{"compound": "one F atom on free-standing graphene with a divacancy whose 4 rim atoms each carry one H", "method": "HSE06-D3(BJ) on r2SCAN+rVV10 geometries", "remark": "r2SCAN+rVV10 missed the one such barrier measured; the highest hop lies on one face, not in the crossing; partly strain, at r2SCAN+rVV10's lattice constant", "penetration barrier through the sheet from the landing site [eV]": 2.19, "TS energy for crossing the sheet (free-atom reference) [eV]": -0.19, "transition-state energy for crossing the sheet vs. ½ F₂ [eV]": 0.57, "ΔE_TS (permeation, pristine-sheet adatom reference) [eV]": 1.05}